Calculations on a Ga dangling bond (backed by three As) with Mg in place of the Ga near the interface of Al2O3 on In0.5Ga0.5As(110) (in In0.5Ga0.5As, 0.8 Å from interface 2 (lower (110) face of In0.5Ga0.5As, against Al2O3)) with HISS (remark: one site in one model; shallow levels aren't counted) yield a charge state stable throughout the band gap of In0.5Ga0.5As of 0.00 e.